Computed values

- copper(II) telluride, 2D sheet, +3% in-plane biaxial strain: DFT (PBE) work function 4.8 eV
- Se4SnTi, 2D sheet: DFT (PBE) work function 5.7 eV
- Mo2SeTe3, 2D sheet, +1.5% in-plane biaxial strain: PBE+D3(BJ) (remark: doubtful) work function 4.5 eV
- Ge4S4SeTe3, 2D sheet: HSE06 hybrid DFT (remark: doubtful: this k-mesh is coarse for a metal) work function 4.7 eV
- FeS, sheet, +1.5% uniaxial strain in its plane, at right angles to a shortest lattice vector, other dimensions held: DFT (PBEsol) work function 4.9 eV
- Hf3TiTe8, sheet: DFT-LDA work function 5.0 eV
- HfSe4Sn, 2D sheet, lattice parameters set to HfSnS4 values: WC work function 5.5 eV
- Re2S3Se, 2D sheet: HSE06 hybrid DFT (remark: doubtful: this k-mesh is coarse for a metal) work function 4.5 eV
- VPtS2Se2, sheet, on the lattice of SnPtS2Se2: DFT (PBEsol) work function 5.8 eV
- NbSTe3W, 2D sheet: DFT (PBE) work function 5.0 eV
- nickel monoxide, 2D sheet, in-plane uniaxial ε = +1.6%, ⊥ shortest lattice translation: HSE06 hybrid DFT (remark: doubtful: this k-mesh is coarse for a metal) work function 5.0 eV
- CeLaTe6, 2D sheet: r2SCAN meta-GGA (remark: doubtful) work function 5.0 eV
- WZrTiS6, sheet: PW91 work function 5.5 eV
- C12Cd, 2D sheet: DFT-LDA work function 4.5 eV
- tungsten telluride, 2D sheet: optB86b-vdW work function 4.5 eV
- ReMoSe4, sheet: DFT (PBE) work function 4.3 eV
- GeSc2Se2Te2, 2D sheet, +0.5% in-plane biaxial strain: r2SCAN meta-GGA (remark: doubtful) work function 5.2 eV
- BiS2Se2Ta, 2D sheet: DFT (PBE) work function 5.6 eV
- TlP, sheet: WC work function 5.3 eV
- SeTeW, 2D sheet, lattice parameters set to ZrSeTe values: r²SCAN+SOC (remark: doubtful) work function 5.2 eV
- Nb2PdS3Se3, 2D sheet, +4.8% in-plane biaxial strain: DFT (PBEsol) (remark: doubtful) work function 5.5 eV
- WMoO6, sheet, +0.75% biaxial strain in its plane: DFT (PBE) (remark: doubtful) work function 7.9 eV
- NbPtS4, sheet, +2.4% biaxial strain in its plane: vdW-DF-C09 work function 5.4 eV
- FeCrO4, sheet, +1.5% uniaxial strain in its plane, at right angles to a shortest lattice vector: PBE+U (remark: doubtful) work function 7.6 eV